Calculated properties

SbTeCl in C2/m
functional: HSE06+D3(BJ)
calculated E_g: 0.53 eV

SnSeS4 in P2/m, at 8 GPa
functional: MS0
calculated E_g: 1.02 eV